LuYO2 (R-3m) / DFT-r2SCAN / bulk modulus 118 GPa
Re3WZr2 (R-3m, No. 166) / DFT-r2SCAN / bulk modulus 254 GPa
AuLi3O (Pm-3m, No. 221) / r2SCAN+rVV10 / bulk modulus 58 GPa
AlBe3Cu3SiTe8 (P-4, No. 81) / r2SCAN+rVV10 / bulk modulus 61 GPa
ZnAgTlGeS4 (I-4, No. 82) / r2SCAN+rVV10 / bulk modulus 49 GPa
AuNi3La4 (Pmm2, No. 25) / DFT-r2SCAN / bulk modulus 62 GPa
MoB2O4 (I-42d, No. 122) / r2SCAN+U / bulk modulus 184 GPa
VCr2BO6 (Pna2_1, No. 33) / DFT-r2SCAN / bulk modulus 211 GPa
Sc8ZnMg3Se16 (P-4m2, No. 115) / DFT-r2SCAN / bulk modulus 64 GPa
Sn3CdAg7GdTe4Se8 (P1, No. 1) / DFT-r2SCAN / bulk modulus 37 GPa
NaBaBi (P-62m) / DFT-r2SCAN / bulk modulus 26 GPa
Re2Nb3HfB4 (Amm2, No. 38) / DFT-r2SCAN / bulk modulus 286 GPa
PdW5Nb6 (P4/mmm, No. 123) / DFT-r2SCAN / bulk modulus 235 GPa
ThV2SiCP (P4/mmm) / DFT-r2SCAN / bulk modulus 179 GPa
Bi3Sb2Br2F13 (Cc, No. 9) / r2SCAN+D4 / bulk modulus 25 GPa
CuNi2MgLi2As3 (Amm2, No. 38) / DFT-r2SCAN / bulk modulus 95 GPa
GaNi15W2Sb2 (R-3m, No. 166) / DFT-r2SCAN / bulk modulus 215 GPa
PtCaSiO5 (Pbam, No. 55) / DFT-r2SCAN / bulk modulus 172 GPa
Mg2SiS4 (Fd-3m, No. 227) / r2SCAN+rVV10 / bulk modulus 85 GPa
MoNaO3 (Pnma, No. 62) / DFT-r2SCAN / bulk modulus 141 GPa
Zr16Al5N12 (Pmma, No. 51) / DFT-r2SCAN / bulk modulus 193 GPa
Rh2Mo2Ti2C2N (P6_3mc, No. 186) / DFT-r2SCAN / bulk modulus 268 GPa
AuBe5-type Ni5Hf / DFT-r2SCAN / bulk modulus 205 GPa
NiYGe (P6_3/mmc, No. 194) / DFT-r2SCAN / bulk modulus 102 GPa
Ga2Pt3Si4 (C2/m, No. 12) / DFT-r2SCAN / bulk modulus 160 GPa
Be2YB13 (C2/m, No. 12) / r2SCAN+rVV10 / bulk modulus 195 GPa
Zn24Ni15Ca (P-1, No. 2) / DFT-r2SCAN / bulk modulus 115 GPa
Bi15NaO8F32 (P1, No. 1) / r2SCAN+rVV10 / bulk modulus 61 GPa
WSi2N4 (R3m, No. 160) / r2SCAN+rVV10 / bulk modulus 135 GPa
MgTb2S4 (Fd-3m, No. 227) / DFT-r2SCAN / bulk modulus 67 GPa
Ga5ZnPt6 (P-62m, No. 189) / DFT-PBEsol / bulk modulus 158 GPa
LuGeO3 (P4_12_12, No. 92) / DFT-r2SCAN / bulk modulus 150 GPa